r2SCAN meta-GGA run on LaV₀.₇₅As₀.₂₅O₄ [P2₁/c], random substitutional alloy finished: enthalpy of formation = -3.11 eV atom⁻¹
r²SCAN+rVV10 run on AgInTeSe [I-42d], random alloy finished: enthalpy of formation = -0.40 eV atom⁻¹
r2SCAN meta-GGA run on Sn(SeO3)2 [P21/c] finished: enthalpy of formation = -1.14 eV atom⁻¹
r²SCAN+U run on orthorhombic perovskite CaCoO₃ [Pnma] finished: enthalpy of formation = -1.89 eV atom⁻¹